Ti₂ZrRuN₄ (space group P6̄m2) (at 9 GPa) was studied in DFT-HSE06 (remark: doubtful: the cell isn't fully relaxed), where its density of states within about 0.2 eV of the Fermi level equals 0.619 states/eV per atom.
Nb₂V₂Si₃ (space group C2/m) was studied in DFT-r2SCAN, where its mean distance from the Si site to its 6 nearest neighbours equals 2.466 Å.